First-principles data

At the LDA level, ZnTe (zinc telluride) shows a birefringence n∥ − n⊥ relative to the optic axis of 0.000.

According to PBEsol, Cu4I3Cl [P-43m] has a birefringence n∥ − n⊥ relative to the optic axis of 0.000.

According to r²SCAN, ordered CuBr0.25Cl0.75 [P-43m, No. 215] has a birefringence n∥ − n⊥ relative to the optic axis of 0.000.

According to PBE, V4Co4SnSi3 [P-43m] has a birefringence n∥ − n⊥ relative to the optic axis of 0.000.